First-principles data

Compound & Space group & Case & Functional & Remark & Substitution energy E$_{sub}$ [eV] \\
\hline
La$_{2}$Pt$_{4}$InSi$_{3}$ & C222 & Ge replacing Si (Ge$_\text{Si}$) (4-fold site), 1 out of 9 & HSE & doubtful: it includes the strain energy of another functional's geometry & -0.09 \\
Ti4Ta3NbC8 & P-1 & S substituting for C (site 4 of 4), 1 in 16 & SOGGA11 & doubtful: it includes the strain energy of another functional's geometry & 0.91 \\